Computed values

1. amorphous InGaZnO4 quenched at 3 K/ps, O atom (bonded to 1 In, 1 Ga and 2 Zn; 2.80 Å from the defect) at an O vacancy (charge 0; the missing O was bonded to 1 In, 1 Ga and 2 Zn; nearest metals Zn at 1.7 Å, Ga at 1.8 Å, Zn at 2.3 Å, In at 2.4 Å and Zn at 2.9 Å): r2SCAN meta-GGA (remark: not checked against measurements; a learned potential made the glass; with the core hole its sign may differ) initial-state O 1s binding-energy shift (relative to its element's mean in the defect-free film) 0.66 eV, initial-state O 1s binding-energy shift (relative to the same atom without the defect) 0.35 eV